With r2SCAN, we obtain for a neutral Pt monovacancy (V_Pt) (4-fold site) in tetragonal Ba₂Pt₃PdGe₄ [P-4m2] (30-atom host supercell) a mean outward displacement of first-shell atoms from the defect site of 0.096 Å and a maximum host-atom displacement of 0.159 Å.
Calculations on a neutral C monovacancy (V_C) (site 2 of 2) in monoclinic Zr₄Nb₂C₃N₃ [C2/m] (36-atom host supercell) with r2SCAN yield a mean outward displacement of first-shell atoms from the defect site of 0.104 Å and a maximum host-atom displacement of 0.157 Å.
Calculations on a neutral Ag monovacancy (V_Ag) (11-fold site) in trigonal La₄Au₂Ag₃ [P-3m1] (36-atom host supercell) with PBEsol yield a mean outward displacement of first-shell atoms from the defect site of -0.190 Å and a maximum host-atom displacement of 2.375 Å.
Calculations on a neutral Zr vacancy (site 3 of 3) in YZr5N6 [C2/m] (36-atom cell) with r2SCAN yield a mean outward displacement of first-shell atoms from the defect site of 0.132 Å and a maximum host-atom displacement of 0.161 Å.